Crystal; Symmetry; Theory; Optical absorption per unit volume of a small spherical particle in water between 400 and 700 nm [μm²/μm³]; Optical absorption per unit volume of a small spherical particle in water between 700 and 1350 nm [μm²/μm³]
La₈Sb₃Te₄S; R3̄m; r²SCAN+rVV10; 11; 18